thermal ALD of CuAl2 on Al-terminated θ-CuAl2(001) from [CuI]3, then AlH(CH3)2, doses: 10 Pa for 2 s then 100 Pa for 10 s, with 5 s purges
functional: a mean-field microkinetic model on optB88-vdW//rev-vdW-DF2 (worse than guessing on published processes)
remark: this model missed its lab check; growth from the precursor alone may be false; saturation is unsure, as dense layers rebuild the surface; unlimited, CVD-like growth from an endless supply of gas, with solid CuI favoured; the amount may depend on the film's assumed reach; the co-reactant alone keeps depositing its own metal
net Al growth per cycle (100 °C): 96 atoms/nm²
net Cu growth per cycle (100 °C): 58 atoms/nm²

thermal ALD of Al3Ti on Al-terminated Al3Ti(110) from Ti(CH3)2Cp2, then AlCl3, then H2, doses: 10 Pa for 2 s then 100 Pa for 10 s then 100 Pa for 10 s, with 5 s purges
functional: a mean-field microkinetic model on optB88-vdW//rev-vdW-DF2 (worse than guessing on published processes)
remark: this model missed its lab check; the model has no sink for the precursor's carbon, so any that stays limits growth; saturation is unsure, as dense layers rebuild the surface; etching, with solid C favoured; that may be false, as this functional puts deposition too far uphill; the amount may depend on the film's assumed reach
net Al growth per cycle (400 °C): -11 atoms/nm²
net Ti growth per cycle (400 °C): -3.8 atoms/nm²

thermally activated ALD of NiAl by successive exposure of the mixed aluminum/nickel-terminated NiAl(110) surface to Ni(CH₂CHCH₂)₂, Al(N(CH₃)₂)3 and H₂, doses: 10 Pa for 2 s then 100 Pa for 10 s then 100 Pa for 10 s, with 5 s purges
functional: a mean-field microkinetic model on rev-vdW-DF2 (worse than guessing on published processes)
remark: this model missed its lab check; growth from the precursor alone may be false; the model has no sink for the precursor's carbon, so any that stays limits growth; no growth of NiAl, with solid AlN favoured; that may be false, as this functional puts deposition too far uphill; not yet steady
net Al growth per cycle (100 °C): 0.12 atoms/nm²
net Ni growth per cycle (100 °C): 0.081 atoms/nm²

thermal ALD of Al3Sc on Al/Sc-terminated Al3Sc(111) from Sc(Me-amd)3, then AlCl3, then H2, doses: 10 Pa for 2 s then 100 Pa for 10 s then 100 Pa for 10 s, with 5 s purges, Me-amd: N,N'-dimethylacetamidinate
functional: a mean-field microkinetic model on rev-vdW-DF2 (worse than guessing on published processes)
remark: this model missed its lab check; the precursor already loosens a ligand as it lands; the model has no sink for the precursor's carbon, so any that stays limits growth; saturation is unsure, as dense layers rebuild the surface; etching, with solid ScN favoured; that may be false, as this functional puts deposition too far uphill; the outcome rests on a by-product's vapour pressure, which is very unsure
net Al growth per cycle (300 °C): -4.2 atoms/nm²
net Sc growth per cycle (300 °C): -1.4 atoms/nm²